According to r2SCAN meta-GGA, InHfS2 (R3m) has a plasma energy ħω_p of 3.92 eV, an RMS Fermi velocity of 5.82 ×10⁵ m/s, a product of electrical resistivity ρ and carrier mean free path λ of 19.8 ×10⁻¹⁶ Ω m², a minimum plasma frequency of 1.47 eV, a largest principal value of ωp of 4.68 eV and a ρ × λ (best axis) of 14.0 ×10⁻¹⁶ Ω m². According to r2SCAN meta-GGA, monoclinic Ag4Zn5Ga2 (P2/m) has a ΔEf of 0.02 eV atom⁻¹.